Calculations on hexafluorobutadiene adsorbed on amorphous SiO2 with 4.1 OH per nm² (coverage 0.69 per nm², intact) with r²SCAN+rVV10 in VASP (remark: this method missed its lab check; one small patch, and a learned potential made the glass; the surface is metastable, as it has a lower form) yield an adsorbate binding energy E_b (more negative = stronger binding) of -0.75 eV.